First-principles data

formula; space group; system; method; remark; result
wurtzite aluminium nitride; P6₃mc, no. 186; Coᵢ defect, chemical potentials referenced to the elemental phases; rev-vdW-DF2 with HSE06 band edges; "a lower state may be missing; not checked against measurements"; "formation energy (EF = Eg/2) 5.46 eV; stable charge state q at midgap EF 1 e"
PH₃ elimination from gaseous AlH(PH₃)⁺ yielding AlH⁺; -; -; ωB97M-V//ωB97X-D3(BJ); not checked against measurements; energy of dissociation at 0 K 1.36 eV
OH-covered Cu₂O(100) (5.6 bridging OH per nm²), a model for native Cu oxide; -; "reaction Hf(NMe2)4 → Hf(NMe2)3* + NMe2* (Hf(NMe2)4 = tetrakis(dimethylamido)hafnium) at a full inhibitor layer of acetic acid (bound by AcOH + OH* → C2H3O2* + H2O; 5.6 per nm²), in-plane cell area 1.43 nm², pressure of the gas 10 Pa"; transition-state theory on optB88-vdW//r²SCAN+rVV10; "not checked against measurements; a surface atom is drawn up, over an unknown barrier; from a constrained structure, not a true saddle; its electronic state is in doubt; with estimated vibrations"; lg(k/s⁻¹) for the reaction starting from the adsorbed state, 250 °C -8.4
Au substitutional at the Mo site of freestanding single-layer 2H-MoTe₂; -; -; r²SCAN+rVV10; not checked against measurements; neutral formation energy relative to fcc Au and bcc Mo 3.40 eV
dihafnium silicide; I4/mcm, no. 140; migration of a lattice Si atom into a neighboring V_Si site, jump vector (0, 0, -0.5) in fractional coordinates, jump length 2.59 Å; RPBE + a wind-force scattering model; "the same calculation in r2SCAN missed its lab check; the scattering model may not suit this case; its sign is often wrong in transition metals"; electron-wind parameter K = ρZ_wind for I ∥ jump vector, counted negative when the wind drives the atom along the electron flow 308 μΩ cm
amorphous Al₂O₃ with 7.2 OH/nm²; -; "reaction Mo(cht)(CO)3 → Mo(cht)(CO)2* + CO (Mo(cht)(CO)3 = tricarbonyl(cycloheptatriene)molybdenum) at a full inhibitor layer of (dimethylamino)trimethylsilane (bound by SiMe3(NMe2) + H* → SiC3H9* + C2H7N; 2.7 per nm²), in-plane cell area 1.11 nm², pressure of the gas 10 Pa"; transition-state theory on optB88-vdW//r²SCAN+rVV10; "not checked against measurements; a spectator ligand has slipped on or left its metal; one patch of a glass that a learned potential made; the slab has a lower form; with estimated vibrations"; "Arrhenius activation energy referenced to the adsorbed state at 250 °C 2.32 eV; lg(k/s⁻¹) for the reaction starting from the adsorbed state, 250 °C -10.5; log10(k_−1/s⁻¹) for the reverse step at 250 °C 8.6; log10 of the reactive uptake coefficient at 250 °C -19.8"
aqueous oxidation of the Si-H bond of Si(SiH3)(NH2)(OH)-H (a cluster model of silicon with nitrogen) by H2O2; -; 3 extra explicit H2O, [etchant] = 1 M, multistep oxidation pathway; ωB97M-V/C-PCM//B3LYP-D4; this method missed its lab check; "ΔG(separated reactants → reactant complex) at 25 °C 34.0 kJ/mol; activation free energy ΔG‡ from the isolated reactants to TS1 at 25 °C (H transfer with formation of the Si-O bond) 56.9 kJ/mol; relative Gibbs energy of intermediate 1 (adduct, 25 °C, separated reactants = 0) 56.7 kJ/mol; relative Gibbs energy of TS2 (3 H transfers, 25 °C, separated reactants = 0) 62.3 kJ/mol; second-intermediate free energy referenced to the free reactants (adduct, 25 °C) -15.6 kJ/mol; relative free energy of the product complex (PC) at 25 °C, with the sum of the isolated reactants set to zero -431.7 kJ/mol"
gas-phase dissociation Ti(MeCp)Br3 → Ti(MeCp)Br2 + Br; -; -; ωB97M-V//ωB97X-D3(BJ); not checked against measurements; ΔE_diss(0 K) 2.68 eV
H interstitial in low-density amorphous InGaZnO₄ (5.53 g/cm³); -; -; HISS; "a learned potential made the glass; not checked against measurements; some of its traps are shallow in r2SCAN, and may ionise in a larger cell"; std. dev. across sites of the relative energy of OH with two neighboring trapped electrons vs. the hydride (charge -1) 0.41 eV
Sc₂Rh₅GaB₂; P4/mbm, no. 127; after r2SCAN structural relaxation; r²SCAN + Boltzmann transport with a constant mean free path; "this method missed its lab check; so anisotropic that a polycrystal's value can lie far from the mean"; "295 K ordinary Hall coeff. (low field, B along a, − for electrons, + for holes) 13.6 ×10⁻¹⁰ m³/C; low-field ordinary Hall coefficient RH at 295 K for B ∥ c 12.7 ×10⁻¹⁰ m³/C; orientationally averaged weak-field ordinary Hall coefficient at 295 K 13.3 ×10⁻¹⁰ m³/C"
amorphous SiO₂ with 4.1 OH/nm²; -; "reaction Ru(PhEt)(Et-chd) → Ru(PhEt)* + Et-chd (Ru(PhEt)(Et-chd) = (1-ethyl-1,4-cyclohexadiene)(ethylbenzene)ruthenium) at a full inhibitor layer of trimethoxy(propyl)silane (bound by Si(nPr)(OMe)3 + H* → SiC5H13O2* + CH4O; 2.8 per nm²), in-plane cell area 1.45 nm², pressure of the gas 10 Pa"; transition-state theory on HSE06-D3(BJ)//r²SCAN+rVV10; "not checked against measurements; crowded by its periodic images; from a constrained structure, not a true saddle; one patch of a glass that a learned potential made; the slab has a lower form; with estimated vibrations"; lg(k/s⁻¹) for the reaction starting from the adsorbed state, 250 °C -45.4
clean Si0.75Ge0.25(001)-2×1; -; "band of the twist of SiH2 bonded to two Si (mixed with the wag of SiH2 bonded to two Si; one mode per cell) at the reacting site after the step Si2H6(g) → Si2H5* + H* (at the two atoms of one dimer (bare Si and bare Si)), 2.4 nm² cell"; rev-vdW-DF2; "not checked against measurements; the product may have lower forms"; IR intensity per cell from the dynamic dipole normal to the surface 0.1 km/mol